DFT results

reaction Ru(C2H5)Cp(CO)2(g) + 2 CH3CH(CH3)OH(g) → Ru(s) + 2 CH3C(CH2)OH(g) + 7/2 C2H4(g) + 2 CO(g)
functional: rev-vdW-DF2
remark: this method missed its lab check, putting depositions too far uphill
electronic contribution to the reaction energy: 4.97 eV
thermodynamic driving force as ΔG of reaction at 200 °C, each gas at 1 bar: 1.17 eV
thermodynamic driving force as ΔG of reaction at 300 °C, each gas at 1 bar: 0.46 eV
thermodynamic driving force as ΔG of reaction at 400 °C, each gas at 1 bar: -0.24 eV

reaction of MoF6 gas with 6 Zn(C2H5)2 gas to form solid molybdenum, 6 Zn(C2H5)F(g), 6 C2H4(g) and 3 H2(g)
functional: rev-vdW-DF2
remark: this method missed its lab check, putting depositions too far uphill
electronic contribution to the reaction energy: 3.68 eV
thermodynamic driving force as ΔG of reaction at 200 °C, each gas at 1 bar: -2.54 eV
thermodynamic driving force as ΔG of reaction at 300 °C, each gas at 1 bar: -3.65 eV
thermodynamic driving force as ΔG of reaction at 400 °C, each gas at 1 bar: -4.75 eV